Task: estimate the r²SCAN ΔSCF on r²SCAN+rVV10 geometries result for a surface Ir atom (bonded to O and 9 Ir; 1.2 Å below the surface's top heavy atom; one of 12 alike) of (2×2) phase of fcc-site O on Ir(111) at 1/4 ML coverage.
Answer: core-level Ir 4f7/2 binding energy (from the Fermi level, calibrated to one measured line) 60.71 eV, core-level Ir 4f7/2 binding-energy shift (relative to the substrate's own line) -0.10 eV, initial-state part of the Ir 4f7/2 shift (relative to the substrate's own line) -0.12 eV and final-state (screening) part of the Ir 4f7/2 shift (relative to the substrate's own line) 0.02 eV